DFT results

Task: estimate the HSE result for La2Fe2Al2C [C2/m] (biaxially strained by +0.8% in the (001) plane) (remark: without LO-TO splitting).
Answer: top zone-centre optical mode 804 cm^-1

Task: estimate the r²SCAN result for layered LiCoO2 [R-3m].
Answer: lattice parameter along the a axis 2.809 Å, unit-cell edge length c 13.95 Å, mass density 5.117 g/cm³, mean distance to the closest neighbouring atom 1.956 Å and mean nearest-neighbour (NN) distance of lithium for a coordination number of 6 2.083 Å
As measured, it has a = 2.815, c = 14.05 Å (hexagonal, ordered rocksalt, 298 K) and a density of 5.05 g/cm³ (layered rhombohedral).